Calculated properties

formula; space group; functional; result; experiment
InAl6; C2/m; PBEsol; "density 3.722 g/cm³; average nearest-neighbour interatomic distance 2.846 angstrom; cell parameter a 9.471 angstrom; b 2.924 angstrom; c 8.945 angstrom; angle β between the conventional lattice vectors a and c 94.65 degrees"; -
ordered In0.75Ga0.25S; I422; PBEsol; "density 4.886 g/cm³; average nearest-neighbour interatomic distance 2.671 angstrom; cell parameter a 7.532 angstrom; c 6.500 angstrom; S-site bond length averaged over the 2 nearest neighbours 2.489 angstrom"; -
Hg6SSe5; Cm; PBE; "density 7.470 g/cm³; average nearest-neighbour interatomic distance 2.676 angstrom; cell parameter a 16.29 angstrom; b 4.403 angstrom; c 10.49 angstrom; angle β between the conventional lattice vectors a and c 105.5 degrees"; -
LiLaGeP2; Pmmm; PBEsol; "density 4.944 g/cm³; average nearest-neighbour interatomic distance 2.605 angstrom; cell parameter a 3.944 angstrom; b 4.046 angstrom; c 5.903 angstrom; Ge-site bond length averaged over the 8 nearest neighbours 2.749 angstrom"; -
NbMoS4; P2/m; PBE+D3(BJ); "density 4.894 g/cm³; average nearest-neighbour interatomic distance 2.431 angstrom; cell parameter a 5.588 angstrom; b 3.231 angstrom; c 6.254 angstrom; angle β between the conventional lattice vectors a and c 107.6 degrees"; -
IrAgCu2; P2/m; PBE; "density 12.51 g/cm³; average nearest-neighbour interatomic distance 2.679 angstrom; cell parameter a 4.647 angstrom; b 2.679 angstrom; c 4.889 angstrom; angle β between the conventional lattice vectors a and c 111.3 degrees"; -
ZnB2I8; P-3m1; PBE+D3(BJ); "density 4.351 g/cm³; average nearest-neighbour interatomic distance 2.304 angstrom; cell parameter a 7.526 angstrom; c 8.578 angstrom; Zn-site bond length averaged over the 6 nearest neighbours 2.908 angstrom"; -
Sn2Pb2CGe3; R3m; r2SCAN; "density 6.762 g/cm³; average nearest-neighbour interatomic distance 2.515 angstrom; cell parameter a 4.237 angstrom; c 41.78 angstrom; Pb-site bond length averaged over the 4 nearest neighbours 2.635 angstrom"; -
KScHf2O6; Amm2; r2SCAN; "density 6.545 g/cm³; average nearest-neighbour interatomic distance 2.085 angstrom; cell parameter a 8.136 angstrom; b 5.659 angstrom; c 5.919 angstrom; Hf-site bond length averaged over the 6 nearest neighbours 2.069 angstrom"; -
Cd2SnGeO6; R3; LDA; "density 7.170 g/cm³; average nearest-neighbour interatomic distance 1.980 angstrom; cell parameter a 5.283 angstrom; c 14.72 angstrom; average distance from the Cd site to the atoms in its nearest-neighbour shell 2.263 angstrom"; -
GeO2; C2/c; PBEsol; "density 4.343 g/cm³; average nearest-neighbour interatomic distance 1.757 angstrom; cell parameter a 7.394 angstrom; b 13.26 angstrom; c 7.380 angstrom; angle β between the conventional lattice vectors a and c 117.8 degrees"; GeO2 (rutile, P42/mnm): density = 6.2777 g/cm³ (298 K, X-ray density)
HfNbO4; R-3m; PBE; "density 8.635 g/cm³; average nearest-neighbour interatomic distance 2.180 angstrom; cell parameter a 3.562 angstrom; c 17.61 angstrom; Nb-site bond length averaged over the 8 nearest neighbours 2.177 angstrom"; -
In8N7As; Fmm2; PBEsol; "density 6.777 g/cm³; average nearest-neighbour interatomic distance 2.186 angstrom; cell parameter a 7.230 angstrom; b 14.54 angstrom; c 10.18 angstrom; N-site bond length averaged over the 4 nearest neighbours 2.180 angstrom"; -
LiAlPF; P63mc; PBEsol; "density 2.618 g/cm³; average nearest-neighbour interatomic distance 2.077 angstrom; cell parameter a 4.155 angstrom; c 7.117 angstrom; F-site bond length averaged over the 4 nearest neighbours 2.113 angstrom"; -
body-centered cubic Al; -; r2SCAN; "density 2.778 g/cm³; average nearest-neighbour interatomic distance 2.757 angstrom; cell parameter a 3.183 angstrom; closest interatomic contact involving aluminum 2.757 angstrom"; Al (Fm-3m): density = 2.7 g/cm³ (cast)
ordered Sc0.75Ga0.25N; Pmmm; PBEsol; "density 5.025 g/cm³; average nearest-neighbour interatomic distance 2.188 angstrom; cell parameter a 3.124 angstrom; b 4.452 angstrom; c 6.194 angstrom; Ga-site bond length averaged over the 6 nearest neighbours 2.190 angstrom"; -
HfVO4; P4/mmm; PBEsol; "density 8.419 g/cm³; average nearest-neighbour interatomic distance 2.090 angstrom; cell parameter a 3.453 angstrom; c 4.854 angstrom; V-site bond length averaged over the 8 nearest neighbours 2.080 angstrom"; -
Cr6C5; C2/m; r2SCAN; "density 6.079 g/cm³; average nearest-neighbour interatomic distance 1.889 angstrom; cell parameter a 5.006 angstrom; b 8.684 angstrom; c 4.966 angstrom; angle β between the conventional lattice vectors a and c 109.7 degrees"; -
MgSnS2; P4mm; rev-vdW-DF2; "density 3.503 g/cm³; average nearest-neighbour interatomic distance 2.554 angstrom; cell parameter a 4.912 angstrom; Mg-site bond length averaged over the 4 nearest neighbours 2.474 angstrom"; -
IrPt2Ni2Si4; P3m1; PBE; "density 9.888 g/cm³; average nearest-neighbour interatomic distance 2.369 angstrom; cell parameter a 3.975 angstrom; c 9.966 angstrom; Ir-site bond length averaged over the 8 nearest neighbours 2.559 angstrom"; -
Cs2HgS; Fm-3m; PBEsol; "density 5.837 g/cm³; average nearest-neighbour interatomic distance 3.584 angstrom; cell parameter a 8.278 angstrom; S-site bond length averaged over the 8 nearest neighbours 3.584 angstrom"; -
ZrS2; P-3m1; PBE+D3(BJ); "density 3.942 g/cm³; average nearest-neighbour interatomic distance 2.557 angstrom; cell parameter a 3.635 angstrom; c 5.720 angstrom; S-site bond length averaged over the 3 nearest neighbours 2.557 angstrom"; density = 3.87 g/cm³ (hexagonal), a = 3.662 Å (hexagonal)
ReMoO6; P6/mmm; PBEsol; "density 5.311 g/cm³; average nearest-neighbour interatomic distance 1.883 angstrom; cell parameter a 7.357 angstrom; c 7.566 angstrom; Re-site bond length averaged over the 6 nearest neighbours 1.884 angstrom"; -
SnZrTe3; R3m; PBEsol; "density 5.386 g/cm³; average nearest-neighbour interatomic distance 2.850 angstrom; cell parameter a 7.888 angstrom; c 10.18 angstrom; Te-site bond length averaged over the 3 nearest neighbours 2.872 angstrom"; -